crystal, space group, case, functional, electron affinity [eV]
Ca3 In1 N3 (0 0 1) surface, Cmcm, film 5.0 angstroms in thickness, PBEsol, 3.02
Ga4Se3S, C2/m, "sheet, 2 layers", LDA, 4.22
Ge2 I6 Sr1, -, nanosheet, PBEsol, 3.71
Al6 As5 P1 (1 0 0) surface, C2, film 6.0 angstroms in thickness, r²SCAN+D3(BJ), 5.01
Sc2 Te3 (0 1 0) surface, P2_1/m, film 10.1 angstroms in thickness, LDA, 4.76
As1 I5 Pb4 (0 1 0) surface, C2/m, film 8.9 angstroms in thickness, TASK, 3.05
ordered Sc0.6Ga0.4N (0 0 1) surface, Immm, film 7.7 angstroms in thickness, r²SCAN+SOC, 2.83
Al1 As1 Ga1 Sb1 (11-20) surface, R3m, film 6.3 angstroms in thickness, r2SCAN, 4.78
Cu1 O2 Rb1 (1 0 0) surface, Cmcm, film 4.9 angstroms in thickness, LDA, 2.35
Ag1 O4 P1 Zn1 (1 0 0) surface, I-4, film 5.1 angstroms in thickness, HSEsol, 4.01
Hf3 Pt1 S8, -, nanosheet, r2SCAN, 5.08
C1 F2 Y2 (11-20) surface, P-3m1, film 9.1 angstroms in thickness, r²SCAN+D3(BJ), 1.82